* indium tantalate (InTaO$_{4}$) [#65], (100) slab, 13.5 Å thin film: r2SCAN meta-GGA surface formation energy 2.19 J m⁻²
* Zr2WVC4 [R3m], (11-20) surface, 4.7 Å film: HSE12s (remark: doubtful: it includes the strain energy of another functional's geometry) surface formation energy 3.18 J m⁻²